formula & symmetry & case & theory & remark & result \\
\hline
Ti3MoB4 & Pm & (012) surface & r2SCAN & on the TiMoB2 side of (012), with the saddle 0.52 eV below the gas & barrier to splitting gaseous H2 in r2SCAN 0 eV \\
tetragonal Al$_4$FeMn(110) & P4/mmm & - & r2SCAN & on (110), nearest to Fe & barrier to splitting gaseous H2 in r2SCAN 0.06 eV \\
trigonal Th$_2$CN$_4$(01$\bar{1}$1) & P$\bar{3}$m1 & - & r2SCAN & on (01−11), next to N and Th & barrier to splitting gaseous H2 in r2SCAN 0.36 eV; barrier to splitting adsorbed H2 in r2SCAN 0.46 eV; transition-state energy for splitting H2 in r2SCAN 0.36 eV; energy of H2's fragments side by side in r2SCAN 0.03 eV \\
tetragonal Sc$_5$Sb$_4$Te(001) & I4/m & - & r2SCAN & on (001), next to Sb and Sc & barrier to splitting gaseous H2 in r2SCAN 1.358 eV; barrier to splitting adsorbed H2 in r2SCAN 1.55 eV; transition-state energy for splitting H2 in r2SCAN 1.36 eV; energy of H2's fragments side by side in r2SCAN 1.32 eV \\
tetragonal Bi$_4$GaIn$_3$(102) & I$\bar{4}$2m & - & r2SCAN & on (102), next to Bi and Ga & barrier to splitting gaseous H2 in r2SCAN 1.3 eV; energy of H2's fragments side by side in r2SCAN 0.61 eV; transition-state energy for splitting H2 in r2SCAN 1.30 eV \\
Ag2HgSnSe2S2 & C2 & (101) surface & r2SCAN & on (101), next to S and Sn & barrier to splitting gaseous H2 in r2SCAN 0.609 eV; transition-state energy for splitting H2 in r2SCAN 0.61 eV; energy of H2's fragments side by side in r2SCAN -0.35 eV \\
orthorhombic NiSc$_3$Ge$_2$(101) & Pnma & - & the study of a molecule's splitting in DFT (r²SCAN, on a path from the gas that only a learned potential relaxed) & on (101) & barrier to splitting gaseous H2 in r2SCAN 0 eV \\
orthorhombic Al$_2$MgSiN$_4$(010) & Pmn2$_1$ & - & the study of a molecule's splitting in DFT (r²SCAN, on a path from the gas that only a learned potential relaxed) & on (010) & barrier to splitting gaseous H2 in r2SCAN 0 eV \\
orthorhombic Cd$_2$HgY(010) & Cmcm & - & r2SCAN & on (010), next to Cd and Y & barrier to splitting gaseous H2 in r2SCAN 0.388 eV; energy of H2's fragments side by side in r2SCAN 0.07 eV; transition-state energy for splitting H2 in r2SCAN 0.39 eV \\
orthorhombic NiMg$_3$Pr(010) & Cmmm & - & the study of a molecule's splitting in DFT (r²SCAN, on a path from the gas that only a learned potential relaxed) & on (010) & barrier to splitting gaseous H2 in r2SCAN 0 eV \\
cubic NiYbH$_3$(110) & Pm$\bar{3}$m & - & the study of a molecule's splitting in DFT (r²SCAN, on a path from the gas that only a learned potential relaxed) & on the YbNiH side of (110) & barrier to splitting gaseous H2 in r2SCAN 0 eV \\
cubic Zn$_4$Rh$_4$Ba$_3$(110) & I$\bar{4}$3m & - & the study of a molecule's splitting in DFT (r²SCAN, on a path from the gas that only a learned potential relaxed) & on (110) & barrier to splitting gaseous H2 in r2SCAN 0 eV \\
monoclinic ZnCd$_2$Te$_3$(010) & Cc & - & r2SCAN & on (010), next to Te and Zn & barrier to splitting gaseous H2 in r2SCAN 1.233 eV; energy of H2's fragments side by side in r2SCAN 1.12 eV; transition-state energy for splitting H2 in r2SCAN 1.23 eV \\
monoclinic SnHgCu$_2$Te$_3$S(010) & Cm & - & r2SCAN & on the CuTe2 side of (010), next to Cu and Te & barrier to splitting gaseous H2 in r2SCAN 0.97 eV; transition-state energy for splitting H2 in r2SCAN 0.97 eV; energy of H2's fragments side by side in r2SCAN 0.66 eV \\
orthorhombic HgNi$_2$Y$_6$(100) & Immm & - & r2SCAN & on (100) & barrier to splitting gaseous H2 in r2SCAN 0 eV \\
tetragonal In$_3$CuSb$_2$Te$_2$(001) & P$\bar{4}$m2 & - & r2SCAN & on (001), next to Cu and Te & barrier to splitting gaseous H2 in r2SCAN 1.805 eV; energy of H2's fragments side by side in r2SCAN 1.74 eV; transition-state energy for splitting H2 in r2SCAN 1.80 eV \\